Task: estimate the transition-state theory on optB88-vdW//r2SCAN+rVV10 result for the reaction Ru(tmm)(CO)3 → Ru(tmm)(CO)2* + CO (Ru(tmm)(CO)3 = tricarbonyl(trimethylenemethane)ruthenium) at a full inhibitor layer of butanoic acid (bound by nPrCOOH + OH* → C4H7O2* + H2O; 3.4 per nm²) on a-SiO2 slab with 4.1 surface OH per nm² (in-plane cell area 1.45 nm², pressure of the gas 10 Pa) (remark: not checked against measurements; one patch of a glass that a learned potential made; the separated products may be too high; the slab has a lower form; with estimated vibrations).
Answer: Arrhenius activation energy for product desorption into the gas phase at 250 °C 0.38 eV and log10 k_des (k_des in s⁻¹) for the gaseous product at 250 °C 11.5

Q: What does transition-state theory on rev-vdW-DF2//r2SCAN+rVV10 give for the reaction Ru(PhEt)(Et-chd) → Ru(PhEt)* + Et-chd (Ru(PhEt)(Et-chd) = (1-ethyl-1,4-cyclohexadiene)(ethylbenzene)ruthenium) on amorphous Si3N4 with surface densities of 4.3 NH2 and 4.3 NH per nm² (in-plane cell area 1.16 nm², pressure of the gas 10 Pa) (remark: not checked against measurements; its edge-sharing tetrahedra may be unusually reactive; one patch of a glass that a learned potential made; the slab has a lower form)?
A: The Arrhenius activation energy for product desorption into the gas phase at 250 °C is 0.38 eV and the log10 k_des (k_des in s⁻¹) for the gaseous product at 250 °C is 12.7.

Task: estimate the transition-state theory on optB88-vdW//r2SCAN+rVV10 result for the reaction [C2H5O]* + HfCl4 → Cl* + [C2H5O]HfCl3 at a full inhibitor layer of ethanol (bound by EtOH + OH* → C2H5O* + H2O; 5.9 per nm²) on a-HfO2 slab with 6.7 surface OH per nm² (in-plane cell area 1.19 nm², pressure of the gas 10 Pa) (remark: not checked against measurements; in the adsorbed product the ligand only bridges to the surface; one patch of a glass that a learned potential made; with estimated vibrations).
Answer: Arrhenius activation energy for product desorption into the gas phase at 250 °C 0.78 eV and log10 k_des (k_des in s⁻¹) for the gaseous product at 250 °C 12.5